r2SCAN gives ZrIr$_4$Sn$_6$ (space group I$\bar{4}$2m) a density of states N(E) averaged over approximately E$_F$ ± 0.4 eV of 0.385 states/eV per atom.

HSE06 gives the neutral point defect V$_\text{Pt}$ (next to 4 Ir and 8 Pt) in Ir$_4$Pt$_5$ (space group I4/mmm) (27-atom cell) a density of states N(E) averaged over approximately E$_F$ ± 0.4 eV of 0.987 states/eV per atom.

HSE06 gives K at the Ti position in C15 TiCo2 (1 out of 8) a density of states N(E) averaged over approximately E$_F$ ± 0.4 eV of 0.761 states/eV per atom.

HSEsol predicts that the point defect P$_\text{N}$ in Sc$_3$SnN$_2$ (space group P6$_3$/mmc) (1 in 12) has a density of states N(E) averaged over approximately E$_F$ ± 0.4 eV of 0.193 states/eV per atom.

HISS+SOC predicts that the point defect Pt$_\text{Nb}$ in CrB-type NbB (space group Cmcm) (1 in 14) has a density of states N(E) averaged over approximately E$_F$ ± 0.4 eV of 0.233 states/eV per atom.

PBEsol predicts that Mn substituting for Fe in EuFe4Sb12 (space group Im-3) (1 in 8) (remark: not the ground state; doubtful: the cells may be in different spin or electronic states, so their differences needn't come from the stated change) has a density of states N(E) averaged over approximately E$_F$ ± 0.4 eV of 0.923 states/eV per atom, a DOS spin polarization near E$_F$ of 31.33 % and a net μ$_{spin}$ per cell of 15.01 μ_B.

r2SCAN+SOC predicts that the point defect Ta$_\text{Nb}$ (15-fold site) in Nb$_5$AlSn$_2$ (space group C2/c) (1 in 20) (remark: doubtful: the cells may differ in a second way, such as a distortion that only some of them made, so their differences needn't come from the stated change) has a density of states N(E) averaged over approximately E$_F$ ± 0.4 eV of 0.566 states/eV per atom.

r2SCAN+rVV10 gives Mg5Ag4Cu (space group P4/mmm) (remark: doubtful) a density of states N(E) averaged over approximately E$_F$ ± 0.4 eV of 0.255 states/eV per atom.

r2SCAN+D3(BJ) predicts that the neutral point defect Pd$_\text{Sn}$ (8-fold site) in BaPdSn$_3$ (space group I4mm) (25-atom cell) has a density of states N(E) averaged over approximately E$_F$ ± 0.4 eV of 0.389 states/eV per atom.

PBEsol gives the point defect Ca$_\text{Ba}$ in EuGe2-type BaSi$_2$ (5.56% Ca) a density of states N(E) averaged over approximately E$_F$ ± 0.4 eV of 0.353 states/eV per atom.

optPBE-vdW gives Ba$_4$Sr$_4$Ca$_5$ (space group P$\bar{1}$) a density of states N(E) averaged over approximately E$_F$ ± 0.4 eV of 1.592 states/eV per atom.

PBEsol gives the neutral point defect V$_\text{Zn}$ (next to 7 Ga and 3 Zn) in LaZn$_5$Ga$_7$ (space group C2) (26-atom cell) a density of states N(E) averaged over approximately E$_F$ ± 0.4 eV of 0.355 states/eV per atom.

vdW-DF2 gives VRh$_2$Ga (space group I4/mmm) a density of states N(E) averaged over approximately E$_F$ ± 0.4 eV of 0.929 states/eV per atom, a DOS spin polarization near E$_F$ of 22.64 % and a largest atomic spin magnetic moment of 0.292 μ_B.

HSE06 predicts that the neutral point defect Sr$_\text{Rh}$ in SrRhNiGa$_2$ (space group I$\bar{4}$m2) (25-atom cell) has a density of states N(E) averaged over approximately E$_F$ ± 0.4 eV of 0.434 states/eV per atom.

LDA gives Mo$_8$MgAl$_{39}$ (space group C2) a density of states N(E) averaged over approximately E$_F$ ± 0.4 eV of 0.207 states/eV per atom.

r2SCAN predicts that C substituting for N in LaN2 (space group I4/mmm) (4.17% C) (remark: doubtful: the cells may differ in a second way, such as a distortion that only some of them made, so their differences needn't come from the stated change) has a density of states N(E) averaged over approximately E$_F$ ± 0.4 eV of 0.514 states/eV per atom.

PBEsol predicts that the neutral point defect V$_\text{Nb}$ (site 2 of 2) in Nb$_6$O (space group C2/m) (28-atom cell) has a density of states N(E) averaged over approximately E$_F$ ± 0.4 eV of 0.772 states/eV per atom.

WC predicts that Hf$_2$TiRu (space group P4/mmm) has a density of states N(E) averaged over approximately E$_F$ ± 0.4 eV of 1.157 states/eV per atom.

HSE06 gives the neutral point defect V$_\text{Rh}$ in Ta$_2$RhC (space group R$\bar{3}$m) (28-atom cell) a density of states N(E) averaged over approximately E$_F$ ± 0.4 eV of 0.410 states/eV per atom.

r2SCAN gives Sc$_2$Mn$_2$FeCo$_3$C$_2$ (space group Fmmm) a density of states N(E) averaged over approximately E$_F$ ± 0.4 eV of 0.638 states/eV per atom, a DOS spin polarization near E$_F$ of -18.21 % and a largest atomic spin magnetic moment of 2.095 μ_B.

vdW-DF-cx predicts that the neutral point defect V$_\text{Ga}$ (4-fold site) in Sr$_2$Au$_4$InGa$_3$ (space group P$\bar{4}$m2) (30-atom cell) has a density of states N(E) averaged over approximately E$_F$ ± 0.4 eV of 0.458 states/eV per atom.

AM05 predicts that the neutral point defect V$_\text{Ru}$ in RuIn$_2$ (space group P4/mmm) (24-atom cell) has a density of states N(E) averaged over approximately E$_F$ ± 0.4 eV of 0.496 states/eV per atom.

r2SCAN predicts that Li substituting for Mg in BaMgAg (space group Pnma) (1 in 8) has a density of states N(E) averaged over approximately E$_F$ ± 0.4 eV of 0.654 states/eV per atom.

MS-B86bl predicts that D019 MoCo$_3$ has a density of states N(E) averaged over approximately E$_F$ ± 0.4 eV of 0.699 states/eV per atom, a DOS spin polarization near E$_F$ of 11.16 % and a largest atomic spin magnetic moment of 0.684 μ_B.